Simulation summary

LaZr₂Pb (space group Cmcm) by GAM → atomic volume 29.5 Å^3/atom
Fe3GeO4 (space group I-42m) by DFT (PBEsol) (remark: not the ground state) → atomic volume 12.5 Å^3/atom
Pt₃Ni₄Cu (space group I4/mmm), pressure: 15 GPa by hybrid DFT (HSE06) → density of electronic states g(E) within roughly 0.2 eV on either side of the Fermi level 0.397 states/eV per atom, spin polarization around the Fermi energy -36.46 %, maximum local spin moment 0.958 μ_B
Co3Ge2Te2 (space group R-3m) by MACE-MPA-0 (machine-learned potential) (remark: doubtful: it relaxed to a cell whose proportions differ from the given one's by over 8%; without LO-TO splitting) → highest Γ-point phonon frequency 287 1/cm